DFT results

Within r²SCAN on HSE06 geometries, a N substitutional on O paired with a Sc substitutional on Hf in ordered Hf0.5Zr0.5O2 (Pc) (polar orthorhombic phase, Hf and Zr in alternate (001) planes, charge +1, spin 1/2, on the O site with 2 Hf and 1 Zr at a mean 2.11 Å, about C1 symmetry, nucleus: Sc with 6 O at 2.00 to 2.27 Å and 1 N at 2.08 Å, part of the defect, 2.08 Å from the atom with the most spin) (remark: transition-metal guests' couplings missed their lab check) is found to have an isotropic ⁴⁵Sc hyperfine coupling a of -11.1 MHz and an axial ⁴⁵Sc hyperfine coupling b (A∥ = a + 2b) of 3.42 MHz.